Calculated properties

1. Si5C3Ge2 [P3m1]: PET-MAD-S 1.6 (machine-learned potential) (remark: without LO-TO splitting) highest Γ-point phonon frequency 811 cm^-1
2. MnPt2Ni8 [C2/m]: SevenNet-0 (machine-learned potential) (remark: without LO-TO splitting) highest Γ-point phonon frequency 262 cm^-1